{"formula": "W6PCl17", "sg": "Imm2", "case": "neutral F interstitial, 24-atom cell", "xc": "HSE12s", "remark": "doubtful: the cells may be in different spin or electronic states, so their differences needn't come from the stated change", "theoretical largest Eg near the Fermi energy [eV]": 1.026, "theoretical HOMO-LUMO gap [eV]": 1.026}
{"formula": "Zr3GaO", "sg": "Cmcm", "case": "(100) surface, 6.9 Å film", "xc": "HISS", "remark": "doubtful: it includes the strain energy of another functional's geometry", "specific surface energy [J/m²]": 2.06}
{"formula": "Ba5ZnIn2", "sg": "Pbam", "xc": "SevenNet-0 (machine-learned potential)", "bulk modulus B [GPa]": 20}
{"formula": "ScAgSn (11-20) surface", "sg": "P-6m2", "case": "7.0-Å-thick slab", "xc": "DFT-PBEsol", "N(E) within ~0.2 eV of EF [states/eV per atom]": 0.813}
{"formula": "Cr3Ir", "sg": "Pm-3n", "xc": "DFT-PBEsol", "N(E) within ~0.4 eV of EF [states/eV per atom]": 1.351}
{"formula": "CsK3Ag4F12", "sg": "P422", "xc": "DFT (LDA)", "remark": "doubtful: it includes the strain energy of another functional's geometry", "ΔH_mix relative to CsAgF3 (I4/mcm) and KAgF3 (I4/mcm) [meV/atom]": -0.478}
{"formula": "rinneite (K3NaFeCl6)", "case": "point defect Cs_K, sublattice concentration 1/12", "xc": "r2SCAN+rVV10", "net μ_spin per cell [μB]": 16, "highest spin moment of any atom [μB]": 3.623}
{"formula": "Pt2Ag3 (1 0 1) surface", "sg": "I4/mmm", "case": "8.3-Å-thick slab", "xc": "DFT-HSE06", "remark": "doubtful: it includes the strain energy of another functional's geometry", "specific surface energy [J/m²]": 1.14}